Computed values

Within r2SCAN meta-GGA, TiRh$_{5}$ in #65 (uniaxially strained by -1% along [001]) is found to have a distance from Ti to its farthest first-shell neighbor of 2.697 Å and an average transverse strain of 0.334 %.